Task: estimate the SevenNet-l3i5 (machine-learned potential) result for a neutral hafnium vacancy defect in HfNbS4 in P-3m1 (24-atom cell, from the pure elements) (remark: doubtful: it includes the strain energy of another functional's geometry).
Answer: ΔEf 8.2 eV

Q: What does DFT (PBE) give for a neutral scandium vacancy defect in ScTaN2 in P6_3/mmc (32-atom cell, from the pure elements)?
A: The ΔEf is 4.6 eV.

Task: estimate the DFT (r2SCAN) result for a neutral O vacancy (site 11 of 11) in Ta2O5 in Cm (42-atom cell, Ta-rich).
Answer: ΔEf 0.6 eV

Task: estimate the DFT (LDA) result for a neutral tungsten vacancy defect (site 1 of 2) in a sheet of W2MoS6 (27-atom cell, from the pure elements).
Answer: ΔEf 7.4 eV

Q: What does DFT (PBEsol) give for a neutral O interstitial in ilmenite-type ZnTiO3 in R-3 (40-atom cell, from the pure elements)?
A: The ΔEf is 1.7 eV.

Q: What does DFT (PBE) give for neutral antisite lanthanum on the yttrium sublattice (site 1 of 2) in LaY3P4 in I4/mmm (32-atom cell, from the pure elements)?
A: The ΔEf is 0.2 eV.

Task: estimate the rVV10 result for a neutral palladium vacancy defect in PtPdTe4 in P2_1/c (24-atom cell, from the pure elements) (remark: doubtful).
Answer: ΔEf 0.8 eV

Q: What does PET-MAD-S 1.6 (machine-learned potential) give for neutral antisite platinum on the copper sublattice in L11 PtCu in R-3m (32-atom cell, Pt-rich)?
A: The ΔEf is 0.0 eV.

Task: estimate the DFT (PBEsol) result for a neutral aluminum vacancy defect in GaAlO3 in R-3 (40-atom cell, from the pure elements).
Answer: ΔEf 12.2 eV

Q: What does DFT (PBEsol) give for a neutral C interstitial in CoNi3Si8 in Pmmm (24-atom cell, from the pure elements)?
A: The ΔEf is 3.9 eV.

Task: estimate the DFT (PBE) result for a neutral Al-on-Cu antisite in Cu2InAlO4 in P-3m1 (32-atom cell, from the pure elements) (remark: doubtful: it includes the strain energy of another functional's geometry).
Answer: ΔEf -0.7 eV

Task: estimate the MACE-MPA-0 (machine-learned potential) result for a neutral Se vacancy in Zn4SeS3 in P-43m (32-atom cell, from the pure elements).
Answer: ΔEf 3.8 eV

Task: estimate the DFT (LDA) result for neutral antisite sulfur on the ruthenium sublattice in pyrite-type ruthenium disulfide (24-atom cell, Ru-rich) (remark: doubtful: it includes the strain energy of another functional's geometry).
Answer: ΔEf 5.9 eV

Task: estimate the PET-OMat-S (machine-learned potential) result for a neutral silver vacancy defect in rock salt silver bromide in Fm-3m (32-atom cell, Ag-rich).
Answer: ΔEf 0.0 eV

Task: estimate the DFT (LDA) result for neutral antisite tungsten on the thallium sublattice in Tl2WCl6 in Fm-3m (36-atom cell, from the pure elements).
Answer: ΔEf 8.8 eV

Task: estimate the DFT (r2SCAN) result for a neutral tantalum vacancy defect (site 2 of 2) in LaYTa2O8 in C2 (24-atom cell, from the pure elements) (remark: doubtful: it includes the strain energy of another functional's geometry).
Answer: ΔEf 14.2 eV

Q: What does DFT (r2SCAN) give for a neutral silicon vacancy defect (site 2 of 4) in ordered Hf0.5Ti0.5Si2 in Amm2 (30-atom cell, from the pure elements) (remark: doubtful: it includes the strain energy of another functional's geometry)?
A: The ΔEf is 0.5 eV.

Task: estimate the PBE+D3(BJ) result for neutral antisite antimony on the aluminum sublattice (next to 4 Sb) in Ga3Al2As2Sb3 in Cm (30-atom cell, from the pure elements) (remark: doubtful: it includes the strain energy of another functional's geometry).
Answer: ΔEf 1.9 eV

Task: estimate the SevenNet-l3i5 (machine-learned potential) result for a neutral tantalum vacancy defect (3-fold site) in Ta3AlC2 MAX phase (48-atom cell, from the pure elements).
Answer: ΔEf 3.1 eV

Task: estimate the DFT (r2SCAN) result for a neutral germanium vacancy defect in GeSi2C2Sn in Cm (36-atom cell, from the pure elements).
Answer: ΔEf 1.4 eV

Q: What does vdW-DF-C09 give for a neutral native aluminum interstitial in Mg3Al2N4 in C2/c (36-atom cell, from the pure elements) (remark: doubtful: it includes the strain energy of another functional's geometry)?
A: The ΔEf is 5.9 eV.

Q: What does DFT (r2SCAN) give for a neutral silicon vacancy defect (site 1 of 2) in ordered Sn0.2Si0.3Ge0.5 in Cm (30-atom cell, from the pure elements) (remark: doubtful)?
A: The ΔEf is 2.5 eV.

Q: What does PW91 give for a neutral zinc vacancy defect (12-fold site) in SrZn13 in Fm-3c (28-atom cell, Zn-rich) (remark: doubtful: it includes the strain energy of another functional's geometry)?
A: The ΔEf is -0.4 eV.

Q: What does MACE-MPA-0+D3(BJ) (machine-learned potential) give for a neutral indium vacancy defect in rh-indium oxide (30-atom cell, O-rich)?
A: The ΔEf is 3.7 eV.